DFT-HSE06 predicts that Ca2ZnP2 (Cmc21) has a theoretical band gap of 1.71 eV.
r²SCAN+U gives Pr2CoO4 (Cmce) (remark: 4f levels left out) a theoretical band gap of 2.46 eV.
r²SCAN+rVV10 gives NbAl2C3 (P-3m1) a theoretical band gap of 0.00 eV.
DFT-HSE06 gives CsEu2F7 (C2/m) a theoretical band gap of 5.09 eV.
DFT-HSE06 gives BaV2O2F8 (P622) (NSP calculation) a theoretical band gap of 5.57 eV.
DFT-HSE06 gives Be3SiB2 (R-3m) a theoretical band gap of 0.00 eV.
DFT-HSE06 gives La2Si2O7 (C2/c) a theoretical band gap of 6.04 eV.
HSE06+D3 gives SnNbF6 (C2/m) a theoretical band gap of 2.58 eV.
DFT-r2SCAN gives AuSn5Ge (P3m1) (NSP calculation) a theoretical band gap of 0.00 eV.
DFT-r2SCAN predicts that Zn3GeO5 (P2_1/c) has a theoretical band gap of 2.27 eV.
DFT-r2SCAN predicts that CrHf3N5 (P-1) has a theoretical band gap of 0.97 eV.
r²SCAN+rVV10 gives CoRhBi (F-43m) a theoretical band gap of 0.00 eV.
DFT-r2SCAN gives La2AlO4 (P-1) a theoretical band gap of 2.47 eV.
DFT-HSE06 gives GaO (Pnnm) a theoretical band gap of 3.43 eV.
DFT-HSE06 gives MgFeMoO4 (Imm2) a theoretical band gap of 1.78 eV.
DFT-r2SCAN gives Sr4Ca4Ti3Ge5O24 (I4_1/a) a theoretical band gap of 2.69 eV.
DFT-r2SCAN gives Sr2O(O3) (P4_2) a theoretical band gap of 2.58 eV.
DFT-HSE06 gives NH4CrCl3 (Cc) a theoretical band gap of 3.33 eV.
HSE06+D3 predicts that (CH4ON2)2(As4O6) (P-4m2) has a theoretical band gap of 5.07 eV.
r²SCAN+rVV10 predicts that CuP (P2_1/c) (NSP calculation) has a theoretical band gap of 0.00 eV.
r²SCAN+rVV10 predicts that ScSbF6 (P1) has a theoretical band gap of 4.98 eV.
G0W0 with spin-orbit coupling predicts that Tl2HgSnTe4 (I-42m) has a theoretical band gap of 0.55 eV.
DFT-HSE06 gives Na2Se2O7 (Fdd2) a theoretical band gap of 5.42 eV.
r²SCAN+rVV10 predicts that Au2Sb (P21/m) has a theoretical band gap of 0.00 eV.
DFT-HSE06 predicts that Cs2Ag3HfF12 (C2) has a theoretical band gap of 2.65 eV.
r²SCAN+rVV10 predicts that PtMoO5 (P21/c) has a theoretical band gap of 1.06 eV.
DFT-r2SCAN predicts that Ag2MgZrO4 (P2/m) has a theoretical band gap of 2.19 eV.
DFT-HSE06 gives Th2HfZr3Se6S6 (P-1) a theoretical band gap of 1.18 eV.
r²SCAN+U predicts that MnHfO3 (R3c) has a theoretical band gap of 3.70 eV.
DFT-r2SCAN gives Cr7Ge (C2/m) a theoretical band gap of 0.00 eV.
r²SCAN+U predicts that NaCoTaO4 (P21/c) has a theoretical band gap of 3.30 eV.
DFT-r2SCAN predicts that Mg3Mn2N4 (R-3m) has a theoretical band gap of 0.00 eV.